We ran PBEsol on orthorhombic MoWTa [Fmm2] and found that its average volume per atom is 16.2 Å³/atom.